Calculated properties

- rock-salt ScP (Fm-3m), (100) surface, slab: large: the study of adsorption in HSE06+D4 (starting from r²SCAN's structures) E$_{ads}$(H) from HSE06+D4 0.30 eV, E$_{ads}$ of CO (HSE06+D4) -0.67 eV, HSE06-D4 adsorption energy of H relative to that of CO 0.98 eV
- Ti$_{8}$O$_{2}$N$_{3}$ (C2/m, monoclinic), (20$\bar{1}$) facet: the study of adsorption in HSE06+D4 (starting from r²SCAN's structures) E$_{ads}$(H) from HSE06+D4 -1.05 eV
- IrCu (P$\bar{3}$m1, trigonal), (0001) facet: the study of adsorption in HSE06+D4 (starting from r²SCAN's structures) (remark: on one of two sides that nearly tie) E$_{ads}$(H) from HSE06+D4 -0.28 eV, E$_{ads}$ of CO (HSE06+D4) -0.89 eV, HSE06-D4 adsorption energy of H relative to that of CO 0.60 eV
- Nb$_{2}$MoIn (P4/nmm, tetragonal), (001) facet: the study of adsorption in HSE06+D4 (starting from r²SCAN's structures) E$_{ads}$(H) from HSE06+D4 0.24 eV
- K$_{2}$VSbS$_{5}$ (P2$_{1}$/m, monoclinic), (011) facet, slab: large: the study of adsorption in HSE06+D4 (starting from r²SCAN+rVV10's structures) E$_{ads}$(H) from HSE06+D4 -0.16 eV
- Ni$_{3}$In$_{2}$Ge (P6/mmm, hexagonal), (10$\bar{1}$1) facet: the study of adsorption in HSE06+D4 (starting from r²SCAN's structures) E$_{ads}$(H) from HSE06+D4 -0.27 eV, E$_{ads}$(S) from HSE06+D4 -1.26 eV, ΔE_H* − ΔE_S* at the HSE06-D4 level 0.99 eV
- CaZr$_{8}$Mo$_{4}$Sn$_{3}$B$_{20}$ (R$\bar{3}$m, rhombohedral), (0001) facet: the study of adsorption in HSE06+D4 (starting from r²SCAN's structures) E$_{ads}$(H) from HSE06+D4 0.47 eV, E$_{ads}$ of CO (HSE06+D4) -0.57 eV, HSE06-D4 adsorption energy of H relative to that of CO 1.03 eV
- Mo5Ga (P-3m1), (0001) surface: the study of adsorption in HSE06+D4 (starting from r²SCAN's structures) E$_{ads}$(H) from HSE06+D4 -0.67 eV, E$_{ads}$(N) from HSE06+D4 -1.80 eV, ΔE_H* − ΔE_N* at the HSE06-D4 level 1.13 eV
- Sr$_{4}$IrO$_{6}$ (R$\bar{3}$c, rhombohedral), (11$\bar{2}$0) facet: the study of adsorption in HSE06+D4 (starting from r²SCAN's structures) E$_{ads}$(H) from HSE06+D4 -1.12 eV
- Cs$_{2}$VSbSeS$_{4}$ (Pnma, orthorhombic), (011) facet, slab: large: the study of adsorption in HSE06+D4 (starting from r²SCAN+rVV10's structures) E$_{ads}$(H) from HSE06+D4 -0.12 eV
- ZnAl$_{2}$SiAs$_{4}$ (I$\bar{4}$2m, tetragonal), (102) facet, slab: large: the study of adsorption in HSE06+D4 (starting from r²SCAN's structures) E$_{ads}$(H) from HSE06+D4 -0.18 eV
- Ba19Se21 (C2/m), (100) surface: the study of adsorption in HSE06+D4 (starting from r²SCAN+rVV10's structures) E$_{ads}$(H) from HSE06+D4 0.49 eV
- Hf$_{5}$Ge$_{4}$ (Pnma, orthorhombic), (010) facet: the study of adsorption in HSE06+D4 (starting from r²SCAN's structures) E$_{ads}$(H) from HSE06+D4 -1.31 eV, E$_{ads}$(N) from HSE06+D4 -2.18 eV, ΔE_H* − ΔE_N* at the HSE06-D4 level 0.87 eV
- Ba$_{4}$Ag$_{2}$O (P2$_{1}$/m, monoclinic), (011) facet: the study of adsorption in HSE06+D4 (starting from r²SCAN's structures) E$_{ads}$(H) from HSE06+D4 -0.67 eV, E$_{ads}$ of CO (HSE06+D4) -0.82 eV, HSE06-D4 adsorption energy of H relative to that of CO 0.15 eV
- Ni$_{3}$In$_{2}$Sb (Immm, orthorhombic), (010) facet: the study of adsorption in HSE06+D4 (starting from r²SCAN's structures) E$_{ads}$(H) from HSE06+D4 -0.83 eV, E$_{ads}$(S) from HSE06+D4 -1.53 eV, ΔE_H* − ΔE_S* at the HSE06-D4 level 0.70 eV
- zinc-blende ZnO, (110) facet, slab: large: the study of adsorption in HSE06+D4 (starting from r²SCAN's structures) (remark: at this coverage) E$_{ads}$(H) from HSE06+D4 0.45 eV